First-principles data

formula & system & functional & remark & Franck–Condon energy E_FC in final charge state -1, from the ground-state geometry of initial charge state -2 [eV] & S_HR in charge state -1, from the geometry of charge state -2 & effective phonon energy at charge -1, -1/-2 configuration coordinate [meV] & Franck–Condon energy E_FC in final charge state -2, from the ground-state geometry of initial charge state -1 [eV] & S_HR in charge state -2, from the geometry of charge state -1 & effective phonon energy at charge -2, -1/-2 configuration coordinate [meV] \\
\hline
GaN & Pt at the Ga position (Pt(Ga)), net spin 2 μB at charge -1 and 1 μB at charge -2 & r2SCAN & one charge would lose its carrier to a band; such values missed their lab check & 0.77 & 41 & 16 & 0.67 & 36 & 15 \\